DFT results

Li4GeSiS6 (space group #8) by DFT (PBEsol) → me* 0.76 m_e
NaLiNb2O6 (space group #146) by DFT (PBEsol) (remark: doubtful) → me* 1.17 m_e
SnSSe (space group P3m1), sheet, 1 layer by LAK → me* 0.36 m_e
HfSSe (space group #156), 2D slab, 3 monolayers by DFT-LDA → me* 0.36 m_e
InGaS2 (space group P63mc), sheet, 1 layer by r2SCAN+D4 → me* 0.23 m_e
Ag8SO3 (space group F-43m) by PBE+D3(BJ) → me* 0.45 m_e
WMoO6 (space group #6), 2D slab, 2 monolayers by rev-vdW-DF2 → me* 0.52 m_e
MoSeTe (space group #160), 2D slab, 2 monolayers by PBE+D3(BJ) → me* 0.62 m_e